Calculations on rhombohedral Ca₂Pd₆Si (space group No. 166) with r²SCAN yield an enthalpy of formation of -0.78 eV atom⁻¹.
Calculations on orthorhombic HfMnP (space group No. 62) with r²SCAN yield an enthalpy of formation of -1.04 eV atom⁻¹.
With r²SCAN, we obtain for orthorhombic Ni₃Pt₃Sc₂ (space group No. 47) an enthalpy of formation of -0.80 eV atom⁻¹.
Calculations on monoclinic GeTe₂Y₃ (space group No. 15) with r2SCAN+rVV10 yield an enthalpy of formation of -1.51 eV atom⁻¹.
With r2SCAN+rVV10, we obtain for C26H48N2O4 (space group P-1) an enthalpy of formation of -0.25 eV atom⁻¹.
Calculations on HfPtAuZn (space group F-43m) with r²SCAN yield an enthalpy of formation of -0.68 eV atom⁻¹.
Calculations on CaPt2GaSi (space group P4/nmm) with r²SCAN yield an enthalpy of formation of -1.01 eV atom⁻¹.
With r²SCAN, we obtain for triclinic Ni₈Pt₂Ru (space group No. 2) an enthalpy of formation of -0.02 eV atom⁻¹.
Calculations on monoclinic Sb₃Se₆Sr (space group No. 11) with r2SCAN+rVV10 yield an enthalpy of formation of -0.65 eV atom⁻¹.
With r²SCAN, we obtain for monoclinic BiCa₂K₃O₆ (space group No. 12) an enthalpy of formation of -2.08 eV atom⁻¹.
With r²SCAN, we obtain for EuZrSi3O9 (space group P-6c2) an enthalpy of formation of -3.25 eV atom⁻¹.
Calculations on CsRb2PuF6 (space group P21/c) with r2SCAN+U yield an enthalpy of formation of -3.41 eV atom⁻¹.
Calculations on Sc3AlO6 (space group R-3) with r²SCAN yield an enthalpy of formation of -3.72 eV atom⁻¹.
With r²SCAN, we obtain for cubic Li₃O₁₂RbTa₄ (space group No. 204) an enthalpy of formation of -2.86 eV atom⁻¹.
With r²SCAN, we obtain for Ba6In5 (space group Immm) an enthalpy of formation of -0.49 eV atom⁻¹.
With r2SCAN+U, we obtain for triclinic O₁₃P₃W₂ (space group No. 2) an enthalpy of formation of -2.31 eV atom⁻¹.
Calculations on orthorhombic Au₃Ga₃Sr (space group No. 59) with r²SCAN yield an enthalpy of formation of -0.53 eV atom⁻¹.
With r²SCAN, we obtain for orthorhombic GaLaPd (space group No. 62) an enthalpy of formation of -0.89 eV atom⁻¹.
Calculations on LiYMo3O8 (space group P3m1) with r2SCAN+U yield an enthalpy of formation of -2.38 eV atom⁻¹.
Calculations on orthorhombic GaPdSc₃ (space group No. 63) with r²SCAN yield an enthalpy of formation of -0.62 eV atom⁻¹.
Calculations on monoclinic Cl₄CsOTa (space group No. 5) with r2SCAN+rVV10 yield an enthalpy of formation of -2.20 eV atom⁻¹.
Calculations on NiGeTe (space group P21/c) with r²SCAN yield an enthalpy of formation of -0.17 eV atom⁻¹.
Calculations on hexagonal SiTi₃ (space group No. 194) with r²SCAN yield an enthalpy of formation of -0.48 eV atom⁻¹.
With r2SCAN+rVV10, we obtain for monoclinic C₄H₇LiO₆ (space group No. 14) an enthalpy of formation of -0.97 eV atom⁻¹.